DFT results

crystal; symmetry; case; functional; remark; result
B1 magnesium oxide; -; strontium substituting for magnesium (Sr_{Mg}), neutral, defect concentration 1 × 10²⁰ cm⁻³; HSE06 (partly with r2SCAN force constants) + T-matrix and Boltzmann transport; the same calculation in r2SCAN missed its lab check; "LTC at 300 K with the defect modelled solely by its mass difference ΔM 45.5 W m⁻¹ K⁻¹; lattice thermal conductivity at 300 K with defect scattering from force-constant changes only 43.7 W m⁻¹ K⁻¹"
hexagonal gallium nitride; -; antimony substituting for gallium (Sb_{Ga}), charge state +2, free-carrier scattering neglected, defect concentration 1 × 10²⁰ cm⁻³, directionally averaged; HSE06 (partly with r2SCAN force constants) + T-matrix and Boltzmann transport; "the same calculation in r2SCAN missed its lab check on dopants that give free carriers; the defect's scattering is probably a little low"; lattice thermal conductivity at 300 K with defect scattering from force-constant changes only 183 W m⁻¹ K⁻¹
ZnInGaO4; R3m; Sb on Ga's site, ordered model, charge +2, no free-carrier scattering, 1e20 defects/cm³, averaged over directions; PBEsol (partly with r2SCAN force constants) + T-matrix and Boltzmann transport; "the same calculation in r2SCAN missed its lab check on dopants that give free carriers; the real, disordered material conducts heat much less well"; LTC at 300 K with the defect modelled solely by its mass difference ΔM 22.3 W m⁻¹ K⁻¹
diamond cubic silicon; -; substitutional indium (In_{Si}), q = -1, defect density 1×10²⁰ cm⁻³, without phonon-carrier scattering; HSE06 (partly with r2SCAN force constants) + T-matrix and Boltzmann transport; the same calculation in r2SCAN missed its lab check on dopants that give free carriers; "LTC at 300 K with the defect modelled solely by its mass difference ΔM 81.8 W m⁻¹ K⁻¹; lattice thermal conductivity at 300 K with defect scattering from force-constant changes only 131 W m⁻¹ K⁻¹"
2H-aluminum nitride; -; molybdenum in an interstitial position (Moᵢ), charge state 0, defect concentration 1×10²⁰ cm⁻³, orientational average; r2SCAN + T-matrix and Boltzmann transport; this method missed its lab check; "lattice thermal conductivity (T = 300 K, boundary mean free path Λb = 20 nm) 24.1 W m⁻¹ K⁻¹; lattice thermal conductivity (T = 300 K, boundary mean free path Λb = 100 nm) 45.2 W m⁻¹ K⁻¹; lattice thermal conductivity (T = 300 K, boundary mean free path Λb = 1000 nm) 73.7 W m⁻¹ K⁻¹"
zinc-blende aluminum phosphide; -; chlorine substituting for phosphorus (Cl_{P}), q = +2, defect density 1×10²⁰ cm⁻³, without phonon-carrier scattering; PBEsol (partly with r2SCAN force constants) + T-matrix and Boltzmann transport; the same calculation in r2SCAN missed its lab check on dopants that give free carriers; LTC at 300 K with the defect modelled solely by its mass difference ΔM 81.9 W m⁻¹ K⁻¹
C; Fd-3m; interstitial As, charge +2, 1 unpaired electron, no free-carrier scattering, 1e20 defects/cm³; HSE06 (partly with r2SCAN force constants) + T-matrix and Boltzmann transport; "the same calculation in r2SCAN missed its lab check on dopants that give free carriers; leaves out scattering by the defect's spin or reorientation; from a small supercell, whose images affect the defect strongly"; lattice thermal conductivity at 300 K with defect scattering from force-constant changes only (defect mass neglected) 627 W m⁻¹ K⁻¹
4H-silicon carbide; -; gold substituting for carbon (Au_{C}), 4H polytype, C(h) site, q = +1, no phonon-carrier scattering, directionally averaged; PBEsol (partly with r2SCAN force constants) + T-matrix and Boltzmann transport; "the same calculation in r2SCAN missed its lab check on dopants that give free carriers; the defect's scattering is probably a little low; from a small supercell, whose images affect the defect strongly"; "300 K lattice thermal conductivity at a defect density of 1E17 cm-3 416 W m⁻¹ K⁻¹; 300 K lattice thermal conductivity at a defect density of 1E18 cm-3 384 W m⁻¹ K⁻¹; kL (300 K, defect conc. 1e19 cm⁻³) 253 W m⁻¹ K⁻¹; lattice thermal conductivity at 300 K for a defect concentration of 1 × 10²⁰ cm⁻³ 81.8 W m⁻¹ K⁻¹"
alpha-Al2O3; R-3c; Mo on Al's site, charge +3, no free-carrier scattering, 1e20 defects/cm³, averaged over directions; HSE06 (partly with r2SCAN force constants) + T-matrix and Boltzmann transport; "the same calculation in r2SCAN missed its lab check on dopants that give free carriers; the defect's scattering is probably a little low; may not be converged in the phonon mesh"; lattice thermal conductivity at 300 K with defect scattering from force-constant changes only 28.8 W m⁻¹ K⁻¹
diamond-cubic germanium; -; substitutional chromium (Cr_{Ge}), q = -1, S = 3/2, without phonon–carrier scattering, n_def = 1×10²⁰ cm⁻³; HSE06 (partly with r2SCAN force constants) + T-matrix and Boltzmann transport; "the same calculation in r2SCAN missed its lab check on dopants that give free carriers; leaves out scattering by the defect's spin or reorientation; from a small supercell, whose images affect the defect strongly"; "LTC at 300 K with the defect modelled solely by its mass difference ΔM 64.7 W m⁻¹ K⁻¹; lattice thermal conductivity at 300 K with defect scattering from force-constant changes only 20.3 W m⁻¹ K⁻¹"
wurtzite ZnO; P63mc; Fe on Zn's site, charge +1, 5 unpaired electrons, no free-carrier scattering, 1e20 defects/cm³, averaged over directions; HSE06 (partly with r2SCAN force constants) + T-matrix and Boltzmann transport; "the same calculation in r2SCAN missed its lab check on dopants that give free carriers; leaves out scattering by the defect's spin or reorientation"; LTC at 300 K with the defect modelled solely by its mass difference ΔM 53.8 W m⁻¹ K⁻¹
zinc-blende Ge₀.₅Si₀.₅; -; aluminum in an interstitial position (Alᵢ), ordered structure, +1 charge state, defect concentration 1×10²⁰ cm⁻³, electron-phonon scattering neglected; r2SCAN + T-matrix and Boltzmann transport; "this method missed its lab check on dopants that give free carriers; the real, disordered material conducts heat much less well"; "lattice thermal conductivity (T = 300 K, boundary mean free path Λb = 20 nm) 8.12 W m⁻¹ K⁻¹; lattice thermal conductivity (T = 300 K, boundary mean free path Λb = 100 nm) 17.7 W m⁻¹ K⁻¹; lattice thermal conductivity (T = 300 K, boundary mean free path Λb = 1000 nm) 37.1 W m⁻¹ K⁻¹"